Crystal & Symmetry & Theory & Density-of-states mass m$_d$* for holes [m_e] & N$_v$ at 300 K [cm⁻³] & ΔE(VB1–VB2) [eV] \\
\hline
tin monosulfide & P-1, no. 2 & r2SCAN+rVV10 & 0.53 & 9.8e+18 & 0.63 \\
SnIr2S5 & P2/m & r2SCAN+rVV10 & 2.6 & 1e+20 & 0.02 \\